Q: What does RPBE//r²SCAN+rVV10 give for the reaction Si-H* + Sb(OEt)3 → Si-Sb(OEt)2* + EtOH (ligand exchange on a hydrogen-ended surface) on Si(100)-(2×1), with one H on each dimer atom (1.18 nm² cell) (remark: not checked against measurements)?
A: The adsorption energy before reaction (negative if bound) is 0.54 eV, the reaction energy with both reactants and products at infinite separation is 0.11 eV and the reaction energy ΔE, separated reactants → adsorbed products (before desorption) is 1.21 eV.

Task: estimate the r²SCAN+rVV10 with HSE06 band edges result for Co on Sb's site in BiSbTe3 in P2/m (an ordered alloy) (remark: an unsure finite-size correction; spin-orbit coupling matters here, and is left out; less sure for a partly filled d or f shell; this method missed its lab check).
Answer: (0/-) level relative to the valence band maximum 0.03 eV and (0/-) level's depth below the conduction band minimum 0.57 eV